Calculated properties

HSE06 gives ordered In0.5Al0.25Ga0.25Se0.5Te0.5 in #6 (remark: doubtful: it includes the strain energy of another functional's geometry) an energy of mixing ΔE_mix (reference states: InGaSeTe and InAlSeTe, both in space group Pm) of 15.57 meV/atom.